First-principles data

## Cd2Rh5SiB2 (Pmmm)
DFT-r2SCAN results
shear modulus: 79 GPa
tensile modulus: 209 GPa

## Mg5Tl2In12Si5As4P20 (I-42m)
DFT-r2SCAN results
shear modulus: 34 GPa
tensile modulus: 87 GPa

## OsTeSe (P213)
r2SCAN+rVV10 results
shear modulus: 106 GPa
tensile modulus: 260 GPa

## Mo7TiN12 (Cm)
DFT-PBEsol results
shear modulus: 146 GPa
tensile modulus: 363 GPa

## Mo2WO6 (I4/m)
r2SCAN+U results
shear modulus: 30 GPa
tensile modulus: 81 GPa

## indium(I) chloride (InCl) (I-42m)
r2SCAN+rVV10 results
shear modulus: 6 GPa
tensile modulus: 16 GPa

## Al2Y2Si2As (R-3m)
r2SCAN+rVV10 results
shear modulus: 54 GPa
tensile modulus: 133 GPa

## Heusler MnPd2Ge (Fm-3m)
DFT-r2SCAN results
shear modulus: 24 GPa
tensile modulus: 69 GPa

## gadolinium orthoferrite (GdFeO3) (Pnma)
DFT-r2SCAN results
shear modulus: 85 GPa
tensile modulus: 221 GPa

## Al4Gd3SiO11N (F222)
DFT-r2SCAN results
shear modulus: 110 GPa
tensile modulus: 276 GPa

## γ′-Ni3Ti
DFT-r2SCAN results
shear modulus: 107 GPa
tensile modulus: 276 GPa

## KNaIr4Zn2Ge4 (Pmma)
r2SCAN+rVV10 results
shear modulus: 36 GPa
tensile modulus: 89 GPa